Simulation summary

[PBEsol] SnGe₃SeTe₃ (space group R3m): computed widest band gap in the vicinity of the Fermi level = 0.282 eV, computed E_gap (HOMO-LUMO) = 0.282 eV